Calculated properties

With r2SCAN, we obtain for KC2N2I (C2/m) an average volume per atom of 25.0 Å3/atom.